Computed values

When NaScF4 in P-6 (biaxially strained by +1% in the (11-20) plane) is calculated with LDA (remark: doubtful), the directionally averaged hole effective mass (harmonic mean) is 5.957 mₑ.

When Cu3TeS3Cl in R3m (+1% biaxial strain in the (11-20) plane, other dimensions held) is calculated with LDA, the directionally averaged hole effective mass (harmonic mean) is 0.900 mₑ.

When SiO2 in P6222 (-0.75% biaxial strain in the (10-10) plane) is calculated with PBE+D3(BJ) (remark: doubtful), the directionally averaged hole effective mass (harmonic mean) is 2.474 mₑ.

We ran LDA on Mg2SSe in P-4m2 (remark: doubtful) and found that its directionally averaged hole effective mass (harmonic mean) is 0.581 mₑ.

When brookite TiO2 in Pbca (+0.8% biaxial strain in the (010) plane) is calculated with PBEsol, the directionally averaged hole effective mass (harmonic mean) is 1.472 mₑ, the total energy per atom referenced to zero strain is 1.049 meV atom⁻¹ and the half-trace of the in-plane stress tensor (compression negative) is 2.146 GPa. In the lab, unstrained TiO2 (anatase, I41/amd) shows a hole mass of 0.8 m_e.

When Al4Ga2PNAs4 in C222 is calculated with LDA, the directionally averaged hole effective mass (harmonic mean) is 0.179 mₑ.

We ran PBE on AlNbO4 in I41/a and found that its directionally averaged hole effective mass (harmonic mean) is 1.047 mₑ, its G_Hill is 57.47 GPa, its Young's modulus (Voigt–Reuss–Hill average) is 157.6 GPa, its c11 is 449.1 GPa and its c12 is 164.9 GPa.

We ran SCAN on HfZrTi2O8 in Amm2 (remark: doubtful) and found that its directionally averaged hole effective mass (harmonic mean) is 1.234 mₑ.

We ran GFN1-xTB (tight binding) on ZrSi3C4 in R3m (remark: doubtful) and found that its directionally averaged hole effective mass (harmonic mean) is 1.415 mₑ.

We ran PBEsol on Pb3HfTi2O9 in P4/mmm and found that its directionally averaged hole effective mass (harmonic mean) is 0.418 mₑ.

When a freestanding sheet of BiSbTe3 (+3% in-plane biaxial strain) is calculated with PBEsol (remark: doubtful), the directionally averaged hole effective mass (harmonic mean) is 0.343 mₑ.

We ran PBEsol on matlockite (PbFCl) in P4/nmm (remark: doubtful) and found that its directionally averaged hole effective mass (harmonic mean) is 0.942 mₑ.

When Pb2F2ClBr in P4mm (uniaxial strain ε = -3% along [100]) is calculated with optB86b-vdW (remark: doubtful), the directionally averaged hole effective mass (harmonic mean) is 1.522 mₑ.

We ran PBEsol on SiGe5N8 in Pm (biaxially strained by +3% in the (001) plane) and found that its directionally averaged hole effective mass (harmonic mean) is 1.346 mₑ, its total energy per atom referenced to zero strain is 23.06 meV atom⁻¹ and its half-trace of the in-plane stress tensor (compression negative) is 10.06 GPa.

When ScZnAlO4 in R3m (biaxially strained by -1% in the (0001) plane) is calculated with vdW-DF-cx (remark: doubtful), the directionally averaged hole effective mass (harmonic mean) is 1.964 mₑ.

We ran PBE+D3(BJ) on CdB2I8 in P-3m1 (on the lattice of ZnB2I8) and found that its directionally averaged hole effective mass (harmonic mean) is 1.206 mₑ.